Calculated properties

We ran harmonic transition-state theory on RPBE//rev-vdW-DF2 on the surface reaction Ru(CH2CHCHCH2)* + O* ⟶ Ru(CH2CHCHCH)* + OH* on the Ru(0001) slab and found that its base-10 logarithm of the per-site forward rate constant in s⁻¹ at 200 °C and unit coverages is -1.6, its base-10 logarithm of the per-site forward rate constant in s⁻¹ at 300 °C and unit coverages is 1.1, its base-10 logarithm of the per-site forward rate constant in s⁻¹ at 400 °C and unit coverages is 2.9 and its 300 °C reverse rate constant per site at unit coverages, log10(k/s⁻¹) is 5.3.

We ran DFT-LDA on polar orthorhombic (Pca21) ZrO2 with Er on 6.25% of the cation sites and compensating vacancies on 1.56% of the O sites ((111) film at -2% biaxial strain, one quasi-random Zr30Er2O63 cell) (remark: not checked against measurements) and found that its lattice parameter a is 5.171 Å, its unit-cell dimension along the b axis is 4.997 Å and its c is 5.038 Å.

We ran PBE0-D3(BJ)/SMD//B3LYP-D4 with 12 explicit outer waters on the aqueous equilibrium [Ti(OH)4(H2O)2] + HSO3⁻ + H⁺ ⇌ [Ti(SO3)(OH)2(H2O)2] + 2 H2O (ligand, in any protonation state: sulfite) (remark: not checked against measurements, and ωB97M-V/SMD's mean absolute error on binding constants is 1.8 log units) and found that its log10(K_eq) at T = 25 °C is 8.5.

When a single Zn impurity atom in amorphous BN with sp² bonding (charge state 0, ground-state site in each structural model, averaged over models) is calculated with r2SCAN meta-GGA (remark: not checked against measurements; the glass is a bond-switching model; the glass settled further in some cells), the solution energy relative to bulk Zn is -0.08 eV and the E_sol vs. isolated Zn atom is -1.56 eV.

When the reaction O-H* + MoO2Cl2 → O-MoO2Cl* + HCl at a full inhibitor layer of 3-hexyne (bound by hexyne + H* → C6H11*; 2.7 per nm²), less one molecule per cell, on amorphous MoO3 with 4.1 OH per nm² (a model of molybdenum's native oxide) (1.46 nm² cell, gas at 10 Pa) is calculated with transition-state theory on rev-vdW-DF2//r2SCAN+rVV10 (remark: not checked against measurements; from a constrained structure, not a true saddle; one patch of a glass that a learned potential made; the products lie above the transition state; with estimated vibrations), the Arrhenius activation energy of the reaction from the adsorbed state at 400 °C is 0.72 eV, the log10 k_fwd (k_fwd in s⁻¹, adsorbed reactant) at 400 °C is 7.8 and the log10 of the fraction of impinging molecules that react at 400 °C is -6.3.

We ran rev-vdW-DF2//r2SCAN+rVV10 on the reaction Si-H* + PH2(tBu) → Si-PH2* + isobutane (PH2(tBu) = (tert-butyl)phosphine) on Si(110) slab with one H adsorbed on each Si atom of the top layer (1.25 nm² supercell) (remark: not checked against measurements) and found that its overall reaction energy, separated reactants to separated products is -0.64 eV.

When the etch step *HfCl + HCl(g) → *HfCl-Cl + H (on 1 O) (HCl splitting its H-Cl bond; once the site has reacted with 1 HCl) on bare monoclinic HfO2(-111) (1.31 nm² cell) is calculated with r2SCAN+rVV10 (remark: the saddle covers only a later part of the step), the hafnium-chlorine distance in the transition-state geometry, for the bond that forms is 2.75 Å, the Cl-H separation at the saddle point (bond broken in the reaction) is 2.20 Å and the lower bound on the magnitude of the transition-state imaginary frequency is 33 1/cm.

We ran rev-vdW-DF2 on single Al atom on free-standing monolayer 1H-TaS2 with a single Ta vacancy (at its most stable site) and found that its absolute out-of-plane displacement from the sheet mid-plane is 0.42 Å, its QTAIM charge of Al is 2.20 e, its atomic moment of aluminum by Hirshfeld analysis is 0.00 μ_B, its total magnetization is 0 μ_B, its shortest Al-S distance is 2.31 Å and its shortest Al-Ta distance is 3.19 Å.